{"compound": "perovskite CaTiO3 with 1 Ga for Ti and 1 Nb for Ti in 8 formula units", "system": "lowest arrangement found, stress-free, space group P1, pseudocubic axes a ≤ b ≤ c", "method": "PBEsol on r2SCAN+rVV10 geometries", "remark": "not checked against measurements", "average BEC of Nb along a [e]": 7.95, "avg. Nb Born effective charge (BEC, bb component) [e]": 6.48, "mean Z*cc(Nb) [e]": 7.88, "average BEC of Ga along a [e]": 4.21, "avg. Ga Born effective charge (BEC, bb component) [e]": 4.20, "mean Z*cc(Ga) [e]": 4.24}
{"compound": "perovskite SrHfO3 with 2 Nb substituting for Hf and 1 Sr vacancy per 8 formula units", "system": "lowest arrangement found, stress-free, space group P1, pseudocubic axes a ≤ b ≤ c", "method": "PBEsol on r2SCAN+rVV10 geometries", "remark": "not checked against measurements", "average BEC of Nb along a [e]": 7.26, "avg. Nb Born effective charge (BEC, bb component) [e]": 7.18, "mean Z*cc(Nb) [e]": 7.22, "average BEC of O along a [e]": -2.84, "avg. O Born effective charge (BEC, bb component) [e]": -2.83, "mean Z*cc(O) [e]": -2.87}
{"compound": "Ti-site co-substituted BaTiO3 perovskite (1 Y + 1 Nb, 8-f.u. cell)", "system": "lowest arrangement found, stress-free, space group Cm, pseudocubic axes a ≤ b ≤ c", "method": "PBEsol on r2SCAN+rVV10 geometries", "remark": "not checked against measurements", "average BEC of Nb along a [e]": 7.41, "avg. Nb Born effective charge (BEC, bb component) [e]": 7.41, "mean Z*cc(Nb) [e]": 6.71, "average BEC of Y along a [e]": 4.99, "avg. Y Born effective charge (BEC, bb component) [e]": 4.99, "mean Z*cc(Y) [e]": 4.92}